{"compound": "TiC(110)/wz-AlN(0001)/TiC(110) stack in short circuit", "system": "8 cation planes thick, rock-salt TiC strained to fit the film, single domain, planes counted from the interface that the polarization points away from", "method": "r2SCAN+rVV10", "remark": "not checked against measurements; an electrode reconstructed; an interface reacted", "average Bader charge of the cations in cation plane 1 [e]": 2.38, "average Bader charge of the cations in cation plane 2 [e]": 2.40, "average Bader charge of the cations in cation plane 3 [e]": 2.40, "average Bader charge of the cations in cation plane 4 [e]": 2.40, "average Bader charge of the cations in cation plane 5 [e]": 2.40, "average Bader charge of the cations in cation plane 6 [e]": 2.40}
{"compound": "a shorted capacitor of wurtzite ZnO (0001) between N-ended MoN(0001) electrodes", "system": "8 cation planes thick, NiAs-type MoN strained to fit the film, abrupt single-domain model, planes counted from the interface that the polarization points away from", "method": "r2SCAN+rVV10", "remark": "not checked against measurements; an electrode reconstructed", "average Bader charge of the cations in cation plane 1 [e]": 1.33, "average Bader charge of the cations in cation plane 2 [e]": 1.31, "average Bader charge of the cations in cation plane 3 [e]": 1.27, "average Bader charge of the cations in cation plane 4 [e]": 1.27, "average Bader charge of the cations in cation plane 5 [e]": 1.27, "average Bader charge of the cations in cation plane 6 [e]": 1.27}
{"compound": "a shorted capacitor of tetragonal (P4mm) BaTiO3 (001) on SrO-ended SrRuO3(001) and under SrO-ended SrMoO3(001)", "system": "17 cation planes thick, ending in TiO2, cubic perovskite SrRuO3 and cubic perovskite SrMoO3 strained to fit the film, abrupt single-domain model, polarized away from the top interface, planes counted from the interface that the polarization points away from", "method": "r2SCAN+rVV10", "remark": "not checked against measurements", "average Bader charge of the cations in cation plane 1 [e]": 2.29, "average Bader charge of the cations in cation plane 2 [e]": 1.56, "average Bader charge of the cations in cation plane 3 [e]": 2.29, "average Bader charge of the cations in cation plane 4 [e]": 1.56, "average Bader charge of the cations in cation plane 5 [e]": 2.29, "average Bader charge of the cations in cation plane 6 [e]": 1.56}
{"compound": "WSi2(110)/wz-AlN(0001)/WSi2(110) stack in short circuit", "system": "8 cation planes thick, tetragonal WSi2 strained to fit the film, abrupt single-domain model, polarized from bottom to top, with one N moved from the film's outermost layer into the electrode at the bottom interface, one per 75 Å², neutral cell, planes counted from the interface that the polarization points away from", "method": "r2SCAN+rVV10", "remark": "not checked against measurements; an electrode reconstructed", "average Bader charge of the cations in cation plane 1 [e]": 2.25, "average Bader charge of the cations in cation plane 2 [e]": 2.40, "average Bader charge of the cations in cation plane 3 [e]": 2.40, "average Bader charge of the cations in cation plane 4 [e]": 2.40, "average Bader charge of the cations in cation plane 5 [e]": 2.40, "average Bader charge of the cations in cation plane 6 [e]": 2.40}
{"compound": "Pt(111)/Pca2_1-Hf0.5Zr0.5O2(111)/Pt(111) junction in short circuit", "system": "6 cation planes thick, ordered alloy, fcc Pt strained to fit the film, abrupt single-domain model, polarization counted from cubic fluorite, with Al in place of all the outermost cations and 1/2 O removed for each outermost cation at its top interface, polarized away from the top interface, planes counted from the interface that the polarization points away from", "method": "r2SCAN+rVV10", "remark": "not checked against measurements; an electrode reconstructed", "average Bader charge of the cations in cation plane 1 [e]": 2.46, "average Bader charge of the cations in cation plane 2 [e]": 2.67, "average Bader charge of the cations in cation plane 3 [e]": 2.67, "average Bader charge of the cations in cation plane 4 [e]": 2.67, "average Bader charge of the cations in cation plane 5 [e]": 2.67, "average Bader charge of the cations in cation plane 6 [e]": 2.58}
{"compound": "wurtzite Al0.86Sc0.14N(0001) sandwiched between short-circuited Co(0001) electrodes", "system": "8 cation planes thick, ordered alloy with zigzag chains of the rarer cation, hcp Co strained to fit the film, abrupt single-domain model, planes counted from the interface that the polarization points away from", "method": "r2SCAN+rVV10", "remark": "not checked against measurements; an electrode reconstructed", "average Bader charge of the cations in cation plane 1 [e]": 2.31, "average Bader charge of the cations in cation plane 2 [e]": 2.33, "average Bader charge of the cations in cation plane 3 [e]": 2.33, "average Bader charge of the cations in cation plane 4 [e]": 2.33, "average Bader charge of the cations in cation plane 5 [e]": 2.33, "average Bader charge of the cations in cation plane 6 [e]": 2.33}
{"compound": "ferroelectric Pca2_1 ZrO2(001) film sandwiched between Mo(110) electrodes under short-circuit conditions", "system": "8 cation planes thick, bcc Mo strained to fit the film, abrupt single-domain model, polarization counted from cubic fluorite, with 1/2 O removed for each outermost cation at its top interface, polarized toward the top interface, planes counted from the interface that the polarization points away from", "method": "r2SCAN+rVV10", "remark": "not checked against measurements", "average Bader charge of the cations in cation plane 1 [e]": 2.44, "average Bader charge of the cations in cation plane 2 [e]": 2.68, "average Bader charge of the cations in cation plane 3 [e]": 2.68, "average Bader charge of the cations in cation plane 4 [e]": 2.68, "average Bader charge of the cations in cation plane 5 [e]": 2.68, "average Bader charge of the cations in cation plane 6 [e]": 2.68}
{"compound": "a shorted capacitor of wurtzite ZnO (0001) between Ag(111) electrodes", "system": "8 cation planes thick, fcc Ag strained to fit the film, abrupt single-domain model, planes counted from the interface that the polarization points away from", "method": "r2SCAN+rVV10", "remark": "not checked against measurements", "average Bader charge of the cations in cation plane 1 [e]": 1.25, "average Bader charge of the cations in cation plane 2 [e]": 1.27, "average Bader charge of the cations in cation plane 3 [e]": 1.27, "average Bader charge of the cations in cation plane 4 [e]": 1.27, "average Bader charge of the cations in cation plane 5 [e]": 1.27, "average Bader charge of the cations in cation plane 6 [e]": 1.27}